Computed values

Within DFT (r2SCAN), HfTi2N3 (P-3m1) is found to have a volume of 10.2 Å³ per atom.
Within r²SCAN's bands fitted to HSE06's (with spin-orbit coupling), trigonal BaCu2GeTe4 (P3_121) (temperature: 600, bands: hse06, carriers: electrons, doping: 19) is found to have a band gap of the bands used, in HSE06 with spin-orbit coupling of 0.70 eV.
Na3Au5S4 (R-3m) was studied in DFT (r2SCAN), where its formation energy equals -0.61 eV per atom.
Within Boltzmann equation in PET-MAD, on a structure that the potential relaxed and DFT didn't, hexagonal LaTa3O6 (P6_322) (temperature: 300) is found to have a mean lattice thermal conductivity at 300 K by the Boltzmann equation in a learned potential of 16.67 W/(m K), a lattice thermal conductivity in its best direction at 300 K by the Boltzmann equation in a learned potential of 22.56 W/(m K), a lattice thermal conductivity in its worst direction at 300 K by the Boltzmann equation in a learned potential of 4.88 W/(m K), a ratio of the best direction's lattice thermal conductivity to the worst's at 300 K by the Boltzmann equation in a learned potential of 4.63, a mean lattice thermal conductivity with one isotope of each element at 300 K by the Boltzmann equation in a learned potential of 17.18 W/(m K) and a mean width of the phonons, as a share of their frequency, at 300 K by the Boltzmann equation in a learned potential of 0.73 %.
monoclinic YBiO4 (P2/c) was studied in DFT (r2SCAN), where its magnetic moment equals 0.00 μB per atom.
rhombohedral Ca3Sc4O8 (R-3m) was studied in DFT (r2SCAN), where its contrast of the reflectance between polarisations at 633 nm equals 17 points, its mean ε2 of the transitions between bands from 800 to 2500 nm equals 3.0, its mean absorption of a small sphere in water from 700 to 1350 nm equals 45.8 μm² per μm³ and its mean absorption of a small sphere in water from 400 to 700 nm equals 6.1 μm² per μm³.
Ga5As5H5IBr4 (Cm) (gap: HSE06, wavelength: 589, thickness: 500) was studied in r²SCAN with spin-orbit coupling, by independent particles and with the shift to HSE06's gap (remark: rough), where its absorption coefficient at 589 nm with spin-orbit coupling equals 3.58 per μm.
Within Boltzmann equation in r²SCAN+rVV10, Tl2SeS (P4/mbm) (temperature: 300) is found to have a mean lattice thermal conductivity at 300 K by the Boltzmann equation in r2SCAN of 0.56 W/(m K), a lattice thermal conductivity in its worst direction at 300 K by the Boltzmann equation in r2SCAN of 0.34 W/(m K), a ratio of the best direction's lattice thermal conductivity to the worst's at 300 K by the Boltzmann equation in r2SCAN of 2.97, a mean width of the phonons, as a share of their frequency, at 300 K by the Boltzmann equation in r2SCAN of 7.57 % and a share of the lattice thermal conductivity that is tunnelling between modes at 300 K by the Boltzmann equation in r2SCAN of 20.41 %.
Within r²SCAN, of the electrons alone, at long wavelengths, monoclinic Zn(OH)2·H2O (Cc) is found to have a birefringence of 0.027 and a refractive index of 1.586.
cubic AlSBr (P2_13) was studied in DFT (r2SCAN), where its bulk modulus equals 8 GPa.
Within DFT (r2SCAN), the orthorhombic MgAlB4 (112) surface (Immm) is found to have a work function of 4.12 eV.
BeNH (P4/nmm) was studied in vdW-DF-cx, where its volume equals 7.2 Å³ per atom.
Within r²SCAN with spin-orbit coupling, by independent particles and with the shift to HSE06's gap, orthorhombic LuNbO3 (Ima2) (gap: HSE06, wavelength: 589, thickness: 500) is found to have a spread of the onset of absorption between polarisations with spin-orbit coupling of 1.81 eV, an absorption coefficient at 589 nm with spin-orbit coupling of 0 per μm, a limiting solar efficiency of a film 500 nm thick with spin-orbit coupling of 17.3 % and an electronic permittivity by independent particles with spin-orbit coupling of 6.73.
Ag2CdGeS4 (Pmn21) (temperature: 900, bands: hse06, carriers: holes, doping: 19) was studied in r²SCAN's bands fitted to HSE06's (with spin-orbit coupling), where its band gap of the bands used, in HSE06 with spin-orbit coupling equals 1.75 eV.
Cs2RbInAs2 (Ibam) (temperature: 300) was studied in Boltzmann equation in PET-MAD, on a structure that the potential relaxed and DFT didn't, where its mean lattice thermal conductivity at 300 K by the Boltzmann equation in a learned potential equals 0.66 W/(m K), its lattice thermal conductivity in its best direction at 300 K by the Boltzmann equation in a learned potential equals 0.87 W/(m K), its lattice thermal conductivity in its worst direction at 300 K by the Boltzmann equation in a learned potential equals 0.44 W/(m K), its ratio of the best direction's lattice thermal conductivity to the worst's at 300 K by the Boltzmann equation in a learned potential equals 1.96, its mean lattice thermal conductivity with one isotope of each element at 300 K by the Boltzmann equation in a learned potential equals 0.66 W/(m K) and its mean width of the phonons, as a share of their frequency, at 300 K by the Boltzmann equation in a learned potential equals 3.20 %.
orthorhombic SrCu2O3 (Cmmm) was studied in r²SCAN+U+rVV10, where its density equals 5.58 g/cm³ and its energy above competing phases equals 13 meV/atom.
The (30-31) surface of InGa3N4 (P63mc) was studied in DFT (r2SCAN) (remark: may be polar), where its surface energy equals 2.12 J/m².
Within a search for other structures (r²SCAN, from learned potentials' guesses), orthorhombic CoRuB2 (Pmn2_1) is found to have a height above the crystal of the lowest other structure that a search finds of -56 meV per atom.
the tetragonal PtAu4 (001) surface (I4/mmm) was studied in DFT (r2SCAN), where its surface energy equals 1.11 J/m².
MgAg2Sb (I4/mmm) was studied in DFT (r2SCAN), where its shear modulus equals 13 GPa and its Young's modulus equals 36 GPa.
Within DFT (r2SCAN), the monoclinic Sc3Al8Ge (22-1) surface (C2/m) is found to have a work function of 4.28 eV.
Within r²SCAN+rVV10, tetragonal Hg2TeS (I-42d) is found to have a formation energy of -0.17 eV per atom.
Within Meep, on r²SCAN, Cu3Au-type MnNi3 is found to have a wire-grid extinction ratio at 193 nm of 10.8 dB and a wire-grid transmittance at 193 nm of 26 %.
Experiment gives ZnS (F-43m) a band gap of 3.6 eV (sphalerite, at Γ). zinc-blende ZnS (F-43m) was studied in evGW0, where its calculated band gap equals 3.93 eV.